Computed values

barium magnesium palladium oxide BaMgPd2O6 (P-31m) | r2SCAN | net moment: 0.0 μB per atom
intermetallic Hf4NbIrBi2 (I4/mcm) | Meep, on r2SCAN | contrast of the mask's dense lines: 93.3 % | mask's difference in best focus between two pitches: 6.6 nm
BaZrO3 (Pm-3m) | r2SCANh | net moment: 0.0 μB per atom
CaMg5Ta2O2N6 (P4bm) | r2SCAN | volume: 11 Å³ per atom
CsK8Br (R3m) | r2SCAN | phonon-limited resistivity at 300 K along the best direction: 4.98 μΩ cm | ratio of the highest to the lowest resistivity by direction: 34.72 | phonon-limited resistivity at 77 K by Ziman's formula in r2SCAN: 1.73 μΩ cm | rise of the phonon-limited resistivity with temperature at 300 K in r2SCAN: 0.338 % per K | Drude lifetime of the electrons at 300 K in r2SCAN: 63.8 fs | plasma energy in r2SCAN: 3.23 eV
L10 PdZn (P4/mmm), spin-orbit: if heavy | r2SCAN | resistivity at 300 K of a square wire 8 nm wide in r2SCAN, with any correction for spin-orbit coupling: 12.2 μΩ cm
lanthanum diselenide (LaSe2) (P4/nmm) | vdW-DF-cx | density: 6.57 g/cm³ | energy above competing phases: 16 meV/atom | states at Fermi level: 0.17 per eV per atom
LaYO2(O2) (Cm), temperature: 300 | HSE06 | lattice thermal conductivity along c at 300 K by the Boltzmann equation in HSE06: 5.93 W/(m K)
neodymium lutetium titanium oxide NdLuTi2O7 (Ima2) | r2SCAN+U (remark: 4f levels left out) | computed band gap: 3.5 eV
Y5Bi2O6F9 (Cm) | r2SCAN | volume: 14 Å³ per atom
zinc manganese oxide Zn3Mn5O8 (P-4) | r2SCAN+U | density: 4.89 g/cm³ | energy above competing phases: 16 meV/atom
columbite calcium metaniobate | r2SCAN | computed band gap: 4.2 eV
intermetallic Li6Os8Ir7 (P-3m1) | r2SCAN | bulk modulus: 206 GPa
MgZnAl2Sb2Te2 (P21) | r2SCAN | computed band gap: 1.8 eV
hafnium carbodiimide (Hf(CN2)2) (Pbcn) | r2SCAN | electronic permittivity by r2SCAN: 4.10
thallium lead bismuth selenide TlPb2BiSe4 (R-3m) | HSE06+D3 | density: 8.36 g/cm³ | energy above competing phases: 23 meV/atom
barium magnesium oxide BaMgO2 (P3_121), (10-12) facet | r2SCAN | surface energy: 1.1 J/m²
calcium silver oxide CaAg2O4 (I4_1/a) | r2SCAN | shear modulus: 49 GPa | Young's modulus: 129 GPa
sodium tungsten oxide Na4WO5 (P2_1/c) | HSE06 | computed least direct gap: 5.16 eV
La2Sc2Sb3Te (R-3m) | r2SCAN | volume: 30 Å³ per atom
rubidium lanthanum indium iodide RbLaIn4I8 (I-4) | r2SCAN+rVV10 | shear modulus: 6.4 GPa | Young's modulus: 17 GPa
tetragonal ZrOS (P4/nmm) | HSE06 | computed band gap: 1.7 eV
NbWTc2 (Fm-3m), (331) surface | r2SCAN | work function: 4.2 eV
intermetallic WRu3 (P6_3/mmc) | r2SCAN | mean linear thermal expansion at 300 K in the full quasi-harmonic approximation by r2SCAN: 7.1 10⁻⁶/K | share of the positive part of the expansion at 300 K that modes with a negative Grüneisen parameter cancel, by r2SCAN: 0.00 % | thermal stress on silicon for each kelvin (from the expansion by r2SCAN): 2.57 MPa/K
Rb4CuCdSnAs (Pmma) | r2SCAN | energy of formation: -0.3 eV per atom
ScTa3O6 (P63/mcm), temperature: 300 | Boltzmann equation in PET-MAD, on a structure that the potential relaxed and DFT didn't | mean lattice thermal conductivity at 300 K by the Boltzmann equation in a learned potential: 37.81 W/(m K) | lattice thermal conductivity in its best direction at 300 K by the Boltzmann equation in a learned potential: 52.17 W/(m K) | lattice thermal conductivity in its worst direction at 300 K by the Boltzmann equation in a learned potential: 9.10 W/(m K) | ratio of the best direction's lattice thermal conductivity to the worst's at 300 K by the Boltzmann equation in a learned potential: 5.73 | mean lattice thermal conductivity with one isotope of each element at 300 K by the Boltzmann equation in a learned potential: 38.65 W/(m K) | mean width of the phonons, as a share of their frequency, at 300 K by the Boltzmann equation in a learned potential: 0.66 %
Cs2TlP7 (Cc), (010) surface | r2SCAN+rVV10 | surface energy: 0.2 J/m²
Rb10Cu2Cd3Sn3Sb2 (Cmcm) | r2SCAN | volume: 40 Å³ per atom
ZnFeO2 (P-4m2) | r2SCAN+U | volume: 12 Å³ per atom
RbNaSnSbBr (R3m) | HSE06+D3 | computed band gap: 1.7 eV
palladium disulfide (PdS2) (C2/c) | r2SCAN+rVV10 | shear modulus: 40 GPa | Young's modulus: 99 GPa
BaLaNbVO6 (P-42_1m) | r2SCAN | net moment: 0.0 μB per atom